First-principles data

At the harmonic transition-state theory on optB88-vdW//rev-vdW-DF2 level, the dissociation step *RhH(CO)4 → *RhH(CO)3 + *CO on O/Rh(111) with 7.9 O atoms per nm² already on the surface (simulation cell of 1.01 nm² in the surface plane) (remark: the same calculation in rev-vdW-DF2 missed its lab check on clean surfaces' barriers; the layer rearranges into a higher form than its reference, and a lower one may exist; the search may have missed a lower arrangement of the layer; no saddle, and the path may rise further; may be too fast, as any rise to the separated fragments isn't counted) shows a log10 of the reactive sticking probability at 300 °C, assuming no blocking by the layer of 0.0.
At the r²SCAN level, Ir on C's site in Ta2C (P-3m1) (rich limits set by the pure elements or spontaneous vacancies, ignoring other compounds) (remark: not checked against measurements) shows an Ir impurity formation energy in the Ta-rich limit, referenced to bulk Ir of 4.48 eV and an Ir impurity formation energy in the C-rich limit, referenced to bulk Ir of 6.67 eV.
At the PBE0-D3(BJ)//ωB97X-D3(BJ) level, the reactant complex of the gas-phase abstraction Mo((CH3)3CN)2(N(CH3)2)2 + OH → Mo(CH3C(CH2)(CH3)N)((CH3)3CN)(N(CH3)2)2 + H2O (2S+1 = 2) (remark: not checked against measurements) shows a ΔH_298 with respect to the isolated reactants of -149.1 kJ mol⁻¹.
At the GGA-PBEsol level, the band of the bend of OH bonded to two Hf (the 3rd highest in wavenumber of 3 such; 2 modes per cell) at the reacting site after the step N-H* + MoO2Cl2 → N-MoO2Cl* + HCl on monoclinic HfO2(001) after amination, bearing bridging NH2 at 3.8 nm⁻² and bridging OH at 3.8 nm⁻² (lateral cell size 1.1 nm²) (remark: such values missed their lab check in r2SCAN+rVV10; the product may have lower forms) shows an ω_harm (intensity-weighted mean) of 920 cm-1.